First-principles data

## (110)-oriented Zn3Zr2 surface [Fdd2, orthorhombic], 7.7 Å film
r2SCAN results
work function: 3.30 eV

## Ti2TaGe [P4/mmm], (110) surface, 7.0 Å film
HSE12+SOC results
work function: 4.61 eV

## (10-10)-oriented Ge2Mo3SiTi3 surface [P-62m, hexagonal], 18.1 Å film
HSE06 results
work function: 4.25 eV

## Sc4SiPS2, (100) film, about 10 Å thick, with Lu for the outermost Sc
HSE06 results
work function: 3.36 eV

## (100)-oriented Ca2InPt2 surface [C2/c, monoclinic], 19.3 Å film
PBEsol results
work function: 3.32 eV

## (10-10)-oriented Mo5Ta surface [P-3m1, trigonal], 3.9 Å film
PBEsol results
work function: 4.23 eV

## InSe3Y [P3m1, trigonal], 2D form, 2 layers
rSCAN results
remark: doubtful
work function: 7.12 eV

## (100)-oriented GeSc5Te5 surface [C2/m, monoclinic], 6.0 Å film
HISS results
work function: 4.11 eV

## ReSe4W, 2D form
optB88-vdW results
work function: 4.43 eV

## AlSn4, thin (001)-oriented layer, about 13 Å thick, with Pb for the outermost Sn
PBEsol results
work function: 3.94 eV

## (110)-oriented MoW5 surface [P4/mmm, tetragonal], 8.9 Å film
r2SCAN results
work function: 4.87 eV

## (100)-oriented As2SeSiY4 surface [I-4m2, tetragonal], 8.6 Å film
SOGGA results
work function: 3.75 eV

## (10-10)-oriented CMo2 surface [P-31m, trigonal], 4.5 Å film
r2SCAN results
work function: 4.24 eV
measured: CMo2 (phase not stated): work function 4.74 eV

## (100)-oriented BaGaZn3 surface [I4mm, tetragonal], 6.7 Å film
HSE12s results
work function: 3.19 eV

## (110)-oriented Mo2NiRh surface [Pmmm, orthorhombic], 11.0 Å film
vdW-DF-cx results
work function: 4.80 eV

## (110)-oriented Mo3Ta2 surface [P4/mmm, tetragonal], 9.0 Å film
LDA results
work function: 4.44 eV